[r2SCAN] ScHf3Zr (Cm): avg. distance from Zr to its 12 NNs = 3.190 Å, avg. distance from Hf to its 12 NNs = 3.182 Å
[PET-OMat-S (machine-learned potential)] MgZn₃Si₂S₈ (R3̄m, No. 166): V/N = 18.5 Å^3/atom
[PBEsol] FeAl2Si (P63/mmc): C33 = 289.7 GPa, C44 = 82.13 GPa, polycrystalline Poisson's ratio ν (Hill average) = 0.308, isotropic aggregate VP = 7.538 km/s, vt (polycrystal) = 3.970 km/s, Debye temperature from elastic constants = 560.4 K
[r2SCAN] CdGaAsS (R3m): formation energy from the elements = -0.62 eV atom⁻¹
[r2SCAN] YCrF₆ (R3̄, No. 148), (0001) biaxial strain, ε = -4.5%: net magnetization = 0.38 Bohr magnetons per atom
[PET-OMat-S (machine-learned potential)] Ir₃Ga₂Al (P4/mmm, No. 123): bulk elastic modulus = 215 GPa
[HSE06] rocksalt aluminum nitride, +1% biaxial strain parallel to (001), zero out-of-plane strain: calculated energy gap = 5.77 eV [experimental value: unstrained AlN (hexagonal, P63mc): band gap 6.28 eV (0 K)]
[r2SCAN] In₄GaP₃Sb₂ (R3m, No. 160), at 8 GPa: frequency of the lowest Γ-point optical mode (negative values denote imaginary frequencies) = 20.61 cm^-1
[PET-MAD-S 1.6 (machine-learned potential)] sodium azide (I4/mcm, No. 140): frequency of the lowest Γ-point optical mode (negative values denote imaginary frequencies) = 110.3 cm^-1
[LC-ωPBE] silicon dioxide (I4₁/amd, No. 141), keeping the GeO₂ lattice: calculated energy gap = 11.53 eV [experimental value: unstrained SiO2 (phase not stated): band gap 9.0 eV (indirect)]
[LDA] SrBaBr₂ (R3̄m, No. 166): DOS near EF (about ±0.2 eV) = 0.834 states/eV per atom, mean Fermi velocity ⟨vF⟩ = 2.199 10⁵ m/s
[PBEsol] aluminium tantalate (I4₁md, No. 109): formation energy from the elements = -2.96 eV atom⁻¹